* BeSb₂ (I4₁/amd): DFT (r2SCAN) ΔHf -0.01 eV per atom
* B27 hafnium monoboride: DFT (PBE) ΔHf -0.72 eV per atom [measured: HfB (phase not stated): formation enthalpy -47 kcal/mol (298 K)]
* Os₇Ir₅ (R3̄): DFT (r2SCAN) ΔHf 0.08 eV per atom
* GdZrF7 (P21): DFT (r2SCAN) ΔHf -4.18 eV per atom